DFT results

According to PET-OMAD-S (machine-learned potential), Ag3Ga3Sn2 (space group Pmm2) has a shear modulus (VRH average) of 8.06 GPa and a Hill-averaged Young's modulus of 23.24 GPa.

At the PET-OMat-S (machine-learned potential) level, ordered Sn0.1Si0.4Ge0.5 (space group I-4m2) (-2.4% (001) biaxial strain) (remark: without LO-TO splitting) shows a maximum zone-center phonon frequency (no LO-TO splitting) of 401 cm⁻¹.